DFT results

## La$_6$Al$_2$GeS$_{14}$ (P3)
DFT (r2SCAN) results
remark: without LO-TO splitting
highest phonon wavenumber at q = 0 (without LO–TO splitting): 485 cm⁻¹

## ordered GeSe$_{0.75}$S$_{0.25}$ (Pmn2$_1$)
DFT (r2SCAN) results
remark: has imaginary modes; without LO-TO splitting
highest phonon wavenumber at q = 0 (without LO–TO splitting): 240 cm⁻¹

## CaIn$_2$As$_2$ (R$\bar{3}$m)
r2SCAN+rVV10 results
remark: without LO-TO splitting
highest phonon wavenumber at q = 0 (without LO–TO splitting): 216 cm⁻¹

## LiEu(SO$_4$)$_2$ (P$\bar{4}$n2)
DFT (r2SCAN) results
remark: has imaginary modes; without LO-TO splitting
highest phonon wavenumber at q = 0 (without LO–TO splitting): 1214 cm⁻¹

## ordered HgSn$_{0.5}$Si$_{0.5}$P$_2$ (I$\bar{4}$)
DFT (r2SCAN) results
remark: without LO-TO splitting
highest phonon wavenumber at q = 0 (without LO–TO splitting): 450 cm⁻¹

## Ag2CdSiTe3S (Cm)
r2SCAN+rVV10 results
remark: without LO-TO splitting
highest phonon wavenumber at q = 0 (without LO–TO splitting): 462 cm⁻¹

## CaZrO$_3$ (R$\bar{3}$)
DFT (r2SCAN) results
remark: without LO-TO splitting
highest phonon wavenumber at q = 0 (without LO–TO splitting): 653 cm⁻¹

## ordered Cd$_{0.2}$Zn$_{0.8}$Se (R3m)
DFT (r2SCAN) results
remark: without LO-TO splitting
highest phonon wavenumber at q = 0 (without LO–TO splitting): 240 cm⁻¹

## Cu2Al2TeS3 (C2)
DFT (r2SCAN) results
remark: without LO-TO splitting
highest phonon wavenumber at q = 0 (without LO–TO splitting): 426 cm⁻¹

## C$_2$H$_4$K$_2$N$_8$O$_2$ (P2$_1$/c)
r2SCAN+rVV10 results
remark: without LO-TO splitting
highest phonon wavenumber at q = 0 (without LO–TO splitting): 3350 cm⁻¹

## YSnF$_7$ (P2$_1$)
DFT (r2SCAN) results
remark: without LO-TO splitting
highest phonon wavenumber at q = 0 (without LO–TO splitting): 637 cm⁻¹

## Bi$_2$SeS$_2$ (Immm)
r2SCAN+rVV10 results
remark: has imaginary modes; without LO-TO splitting
highest phonon wavenumber at q = 0 (without LO–TO splitting): 215 cm⁻¹

## ordered CdTe$_{0.5}$S$_{0.5}$ (P$\bar{4}$m2)
r2SCAN+rVV10 results
remark: without LO-TO splitting
highest phonon wavenumber at q = 0 (without LO–TO splitting): 240 cm⁻¹

## TiMnNiAl (F$\bar{4}$3m)
DFT (r2SCAN) results
remark: without LO-TO splitting
highest phonon wavenumber at q = 0 (without LO–TO splitting): 349 cm⁻¹

## FeScF$_6$ (R$\bar{3}$)
r2SCAN+U results
remark: without LO-TO splitting
highest phonon wavenumber at q = 0 (without LO–TO splitting): 637 cm⁻¹

## ordered Mg$_{0.5}$Cd$_{0.5}$Te (Amm2)
r2SCAN+rVV10 results
remark: without LO-TO splitting
highest phonon wavenumber at q = 0 (without LO–TO splitting): 272 cm⁻¹